Calculated properties

Ti5ZnSb2 (space group I4/mcm), (101) surface, 4.6 Å film / HSE06 / DOS near EF (about ±0.2 eV) 0.643 states/eV per atom
SrRhGe3 (space group I4mm, no. 107), neutral germanium on the rhodium site, 25-atom cell / BEEF-vdW / DOS near EF (about ±0.4 eV) 0.343 states/eV per atom
Cd2ZnSeTe2(010) surface (space group Cm, no. 8), 6.6 Å film / PBEsol / surface energy σ 0.33 J/m^2
Zr5Sn3S (space group P6_3/mcm, no. 193), neutral tin self-interstitial, 36-atom cell / r²SCAN / largest displacement of a host atom 2.356 Å
FrAg2CuS2 (space group C2/m, no. 12) / LAK / theoretical band gap 2.04 eV
RuFeIr4(110) surface (space group Pmmm, no. 47), 6.5 Å film / PBEsol / work function Φ 5.35 eV
Ir3Pt(11-20) surface (space group R-3m, no. 166), 6.8 Å film / PET-MAD-S 1.6 (machine-learned potential) / surface energy σ 2.62 J/m^2
Zr2TaMoC4 (space group P1, no. 1), scandium substitutional on tantalum, 1 in 4 / r2SCAN+SOC / DOS near EF (about ±0.4 eV) 0.343 states/eV per atom
K2MgCoH6 (space group P-3m1, no. 164) / PET-OMat-S (machine-learned potential) (remark: without LO-TO splitting) / top zone-centre optical mode 1410 cm⁻¹
Ga3Al2P2Sb3 (space group R3m, no. 160) / PET-OMat-S (machine-learned potential) / atomic volume 26.2 Å^3/atom
RuIrCo4 (space group Amm2, no. 38) / SevenNet-0 (machine-learned potential) (remark: without LO-TO splitting) / top zone-centre optical mode 266 cm⁻¹
Au4Ag (space group I4/mmm, no. 139) / LDA / DOS near EF (about ±0.4 eV) 0.256 states/eV per atom